DFT results

- LuSF [R-3m, no. 166], under +3.38% shear between [0001] and [11-20]: r²SCAN (remark: doubtful) me* 0.54 m_0